Calculated properties

compound, symmetry, theory, volume [Å³ per atom]
Y4Ag3Au2, P-3m1, DFT-r2SCAN, 22.8